Calculated properties

AsTeS$_{2}$ in No. 1, As-site Ge ($\mathrm{Ge_{As}}$) (site 1 of 2), 1 in every 8 substituted
functional: DFT-LDA
remark: doubtful: it includes the strain energy of another functional's geometry
substitutional energy: -0.64 eV